Calculated properties

We ran r2SCAN+rVV10 on a slab model of the monoclinic HfO₂ (1̄11) surface (P21/c, free-standing, 6 cation layers) (H₂O-covered faces (2 per face), doped with 2 Al on Hf sites and 1 O vacancy per 44 Å² cell, dopants in the topmost cation layer) (remark: not checked against measurements; includes a lasting rearrangement of the host) and found that its average ECN of Al is 4.5, its average length of the bonds formed by aluminum is 1.819 Å, its avg. Al partial charge (Bader) is 2.50 e, its min. Al–Al pair distance is 2.60 Å, its shortest Al–V_O distance is 2.31 Å and its mean per-bond change in bond vector at large distances from the dopants is 0.00 Å.